Simulation summary

| Crystal | Space group | Theory | Result |
|---|---|---|---|
| monoclinic MoVZrSi6 | P2, no. 3 | PBEsol | mean distance from the V site to its 10 nearest neighbours 2.648 Å |
| YScP2 | P4/mmm | LDA | density of states within about 0.2 eV of the Fermi level 0.117 states/eV per atom; shear modulus (Hill average) 67.44 GPa; Young's modulus (Hill average) 166.1 GPa; elastic constant C11 188.4 GPa; elastic constant C12 89.33 GPa; elastic constant C13 31.21 GPa |